When β-USi2 (space group P6/mmm) (+3% biaxial strain in the (10-10) plane, other dimensions held) is calculated with WC, the N(E) within ~0.2 eV of EF is 1.857 states/eV per atom, the Fermi velocity averaged over the Fermi surface is 1.654 10⁵ m/s, the near-EF spin polarization is 49.30 % and the maximum atom-resolved spin moment is 1.483 Bohr magnetons.
We ran HSE06 on CuGe2 (space group C2/m) (remark: doubtful: it includes the strain energy of another functional's geometry) and found that its formation enthalpy is 0.26 eV/atom.
When Cl₆KLiMn (space group P312) is calculated with r2SCAN+rVV10, the maximum atom-resolved spin moment is 2.984 Bohr magnetons.
We ran HSE06 on Cd₅HgS₃Te₃ (space group Cm) (biaxially strained by -1.6% in the (001) plane) and found that its lattice parameter along the a axis is 16.04 angstrom, its cell parameter along the b axis is 4.343 angstrom, its cell parameter along the c axis is 10.64 angstrom, its mass density is 5.770 g/cm^3, its average nearest-neighbour interatomic distance is 2.621 angstrom and its shortest bond length from Hg to its first coordination sphere is 2.594 angstrom.
We ran MACE-MPA-0 (machine-learned potential) on AsRhTh (space group F4̄3m) (remark: without LO-TO splitting) and found that its highest phonon wavenumber at q = 0 (without LO–TO splitting) is 152 cm^-1.
When CrB-type yttrium monosilicide (sheared by +1.5% between the [001] and [010] axes) is calculated with rMGGAC, the N(E) within ~0.2 eV of EF is 0.446 states/eV per atom and the Fermi velocity averaged over the Fermi surface is 4.975 10⁵ m/s.
We ran HISS+SOC on tungsten phosphide (WP) (space group I4₁md) and found that its calculated E_gap is 0.00 eV. Measurements on WP (B31, Pnma) find a band gap of 0 eV (a metal, no gap).
When Cu₄HgS₅ (space group I4̄) is calculated with SevenNet-0 (machine-learned potential), the lowest zone-centre optic mode frequency (negative when imaginary) is 40.55 cm^-1.
We ran r²SCAN on Ti2FeIr2PdZn2 (space group P-4m2) and found that its lowest zone-centre optic mode frequency (negative when imaginary) is 101.2 cm^-1.
When CdCl₆CrTl (space group P312) is calculated with vdW-DF2, the net magnetization is 0.33 μ_B/atom.
We ran PBEsol on Al₂O₆SrZr (space group R32) (with the lattice vectors of BaAl₂ZrO₆) (remark: doubtful) and found that its hole effective mass (harmonic mean over directions) is 1.939 m_0.
We ran WC on AuCoSn₂ (space group P3̄m1) and found that its N(E) within ~0.2 eV of EF is 0.569 states/eV per atom and its Fermi velocity averaged over the Fermi surface is 6.171 10⁵ m/s.
We ran PBE0 on PbHg5S4Se2 (space group P3m1) (remark: doubtful) and found that its calculated E_gap is 1.04 eV.
We ran r²SCAN on Co₆Ga₅Ge (space group Cmmm) (ferromagnetically ordered) and found that its N(E) within ~0.4 eV of EF is 0.448 states/eV per atom, its near-EF spin polarization is 20.71 % and its maximum atom-resolved spin moment is 0.639 Bohr magnetons.
When Co₂Nb₃PdSi₃ (space group P3m1) is calculated with LAK (remark: doubtful: it includes the strain energy of another functional's geometry), the formation enthalpy is -0.07 eV/atom.
When CmPd3 (space group Pm-3m) is calculated with rVV10, the formation enthalpy is -0.82 eV/atom.
We ran r²SCAN on C₇Cr₃Mo₃N₅W₆ (space group P1) (biaxially strained by -0.5% in the (001) plane) and found that its N(E) within ~0.4 eV of EF is 0.316 states/eV per atom, its E_strained − E_unstrained is 1.173 meV atom⁻¹ and its half-trace of the in-plane stress tensor (compression negative) is -3.905 GPa.
When Mn2ZrCSi (space group Cmcm) (spins ferromagnetic) is calculated with r²SCAN, the calculated E_gap is 0.00 eV.
When Bi₂N₂O₂Si (space group P3̄m1) is calculated with SCAN, the conduction-band effective mass is 0.62 m_0.
We ran PBEsol on FePt2Zn (space group P4/mmm) (-1.2% biaxial strain in the (001) plane) and found that its lattice parameter along the a axis is 2.736 angstrom, its cell parameter along the c axis is 7.265 angstrom, its mass density is 15.62 g/cm^3, its average nearest-neighbour interatomic distance is 2.643 angstrom, its shortest bond length from Zn to its first coordination sphere is 2.674 angstrom and its maximum distance from Zn to its first-shell neighbors is 2.736 angstrom.
We ran HLE17 on Sn4SiGe3 (space group R3m) (-0.75% uniaxial strain along [0001]) and found that its N(E) within ~0.2 eV of EF is 0.090 states/eV per atom.
When Ag₂PdSe₂ (space group Immm) is calculated with PET-OMAD-S (machine-learned potential), the formation enthalpy is -0.08 eV/atom.
We ran MACE-MPA-0 (machine-learned potential) on AgIr₂Mg₆ (space group P3̄m1) (remark: without LO-TO splitting) and found that its highest phonon wavenumber at q = 0 (without LO–TO splitting) is 312 cm^-1.
We ran SCAN+rVV10 on CdMg₂Te₄Zn (space group C2) (remark: doubtful: it includes the strain energy of another functional's geometry) and found that its energy relative to the P4̄m2 ordering is -3.381 meV atom⁻¹.